Simulation summary

[transition-state theory on r²SCAN+rVV10] low-density amorphous SiO2, reaction Si-O + NH3 → Si-NH2 + H-O of one molecule with one Si-O bond, one typical bond, r = 1.63 Å, θ(Si–O–Si) = 127°, nearest neighbors of attacked Si: 4 O, of leaving O: 2 Si (remark: not checked against measurements; the glass is a bond-switching model; other bonds change too; no tunnelling or back reaction): log10 of the rate per bond in s⁻¹ (in equilibrium with the gas at 1 bar, 400 °C) = -9.7, log10 of the rate per bond in s⁻¹ (in equilibrium with the gas at 1 bar, 900 °C) = -3.3
[transition-state theory on r²SCAN+rVV10] Y2Si2O7 in non-crystalline form, reaction Si-O + NH3 → Si-NH2 + H-O of one molecule with one Si-O bond, local environment of one typical 1.64 Å bond: 4 O around the attacked Si, 2 Si and 1 Y around the leaving O, whose remaining bonds make 101° and 121° with that bond (remark: not checked against measurements; a learned potential made the glass; other bonds change too; the search is unsure in glasses with a metal; the highest of 2 saddles; rough, as the saddle's unstable mode wasn't resolved; includes a lasting rearrangement of the glass; no tunnelling or back reaction): log10 of the rate per bond in s⁻¹ (in equilibrium with the gas at 1 bar, 400 °C) = -14.4, log10 of the rate per bond in s⁻¹ (in equilibrium with the gas at 1 bar, 900 °C) = -6.5
[transition-state theory on r²SCAN+rVV10] a-Si:H supercell of composition H12Si108 (hydrogen atomic fraction 10%), reaction Si-Si + CH3OH → Si-OCH3 + H-Si of one molecule with one Si-Si bond, at one representative 2.38 Å bond, attacked Si coordinated to 4 Si, leaving Si coordinated to 4 Si at 96°, 110° and 131° to that bond (remark: not checked against measurements; a learned potential made the glass; other bonds change too; some cells of the glass have a lower form; the highest of 2 saddles; no tunnelling or back reaction): log10 of the rate per bond in s⁻¹ (in equilibrium with the gas at 1 bar, 400 °C) = -16.8, log10 of the rate per bond in s⁻¹ (in equilibrium with the gas at 1 bar, 900 °C) = -7.8
[transition-state theory on r²SCAN+rVV10] InGaZnO4 in non-crystalline form, reaction Ga-O + H2O → Ga-OH + H-O of one molecule with one Ga-O bond, local environment of one typical 1.84 Å bond: 4 O around the attacked Ga, 2 Ga and 1 Zn around the leaving O, whose remaining bonds make 115° and 122° with that bond (remark: not checked against measurements; a learned potential made the glass; other bonds change too; may be several orders of magnitude too high; the search is unsure in glasses with a metal; the attacked bond doesn't fully break; a higher saddle may lie on the way; no tunnelling or back reaction): log10 of the rate per bond in s⁻¹ (in equilibrium with the gas at 1 bar, 25 °C) = -20.6
[transition-state theory on r²SCAN+rVV10] amorphous WO3, reaction W-O + H2O → W-OH + H-O of one molecule with one W-O bond, at one 1.94 Å bond picked as typical, with the attacked W bonded to 6 O, and the leaving O to 2 W at an angle of 121° to the bond (remark: not checked against measurements; a learned potential made the glass; other bonds change too; its cells are open ones, with large voids; the search is unsure in glasses with a metal; the highest of 2 saddles; rough, as the saddle's unstable mode wasn't resolved; a higher saddle may lie on the way; no tunnelling or back reaction): log10 of the rate per bond in s⁻¹ (in equilibrium with the gas at 1 bar, 400 °C) = 0.1, log10 of the rate per bond in s⁻¹ (in equilibrium with the gas at 1 bar, 900 °C) = 2.1
[transition-state theory on r²SCAN+rVV10] La2Hf2O7 in non-crystalline form, reaction Hf-O + NH3 → Hf-NH2 + H-O of one molecule with one Hf-O bond, local environment of one typical 2.02 Å bond: 6 O around the attacked Hf, 2 Hf and 1 La around the leaving O, whose remaining bonds make 104° and 138° with that bond (remark: not checked against measurements; a learned potential made the glass; other bonds change too; may be several orders of magnitude too high; the search is unsure in glasses with a metal; the attacked bond doesn't fully break; no tunnelling or back reaction): log10 of the rate per bond in s⁻¹ (in equilibrium with the gas at 1 bar, 25 °C) = -32.2
[transition-state theory on r²SCAN+rVV10] amorphous In2O3, reaction In-O + NH3 → In-NH2 + H-O of one molecule with one In-O bond, at one 2.16 Å bond picked as typical, with the attacked In bonded to 6 O, and the leaving O to 4 In at angles of 100°, 110° and 127° to the bond (remark: not checked against measurements; a learned potential made the glass; other bonds change too; may be several orders of magnitude too high; the search is unsure in glasses with a metal; no tunnelling or back reaction): log10 of the rate per bond in s⁻¹ (in equilibrium with the gas at 1 bar, 25 °C) = -39.6
[transition-state theory on r²SCAN+rVV10] amorphous Zr2Al2O7, reaction Zr-O + NH3 → Zr-NH2 + H-O of one molecule with one Zr-O bond, at one 2.17 Å bond picked as typical, with the attacked Zr bonded to 7 O, and the leaving O to 1 Al and 2 Zr at angles of 97° and 107° to the bond (remark: not checked against measurements; a learned potential made the glass; other bonds change too; the search is unsure in glasses with a metal; rough, as the saddle's unstable mode wasn't resolved; the attacked bond doesn't fully break; no tunnelling or back reaction): log10 of the rate per bond in s⁻¹ (in equilibrium with the gas at 1 bar, 400 °C) = -22.8, log10 of the rate per bond in s⁻¹ (in equilibrium with the gas at 1 bar, 900 °C) = -11.2